First-principles data

Task: estimate the TM result for AuSn2Bi (R-3m) (remark: doubtful: it relaxed to a cell whose proportions differ from the given one's by over 8%).
Answer: V/N 26 Å^3/atom